Compound, Space group, Case, Theory, Electron affinity [eV], experiment
Sn3Ge3S4Se8, -, sheet, r²SCAN+D3(BJ), 5.50, -
AlInPSb(11-20), "R3m, No. 160", film 4.2 angstroms in thickness, r²SCAN+rVV10, 3.65, -
CdZn4S2Se3, Imm2, "(100) surface, 5.9 Å film", HSE06, 3.46, -
cubic boron arsenide(110), "F-43m, No. 216", film 11.8 angstroms in thickness, LDA, 5.24, -
AgO2Rb(100), "Cmcm, No. 63", film 7.0 angstroms in thickness, r²SCAN+rVV10, 3.45, -
monoclinic hafnium oxide(110), -, film 10.8 angstroms in thickness, LDA, 2.41, HfO2 (phase not stated): electron affinity = 2.7 eV
Sc3NO3, P21/m, "(010) surface, 4.7 Å film", HSE12, 2.21, -
orthorhombic perovskite GaO3Y(001), -, film 10.5 angstroms in thickness, HSE03+SOC, 2.83, -
BaBeHP(11-20), "P3m1, No. 156", film 13.9 angstroms in thickness, PBEsol, 2.42, -
CsAgCl2, P4/nmm, "(001) surface, 9.7 Å film", HSEsol, 2.40, -
Ga6P5Sb(010), "Cm, No. 8", film 11.7 angstroms in thickness, HSE06, 4.05, -
zinc oxide (ZnO), "Pnma, No. 62", "(100) face, film 14.2 angstroms in thickness", HSE06, 4.13, ZnO (P63mc): electron affinity = 4.2 eV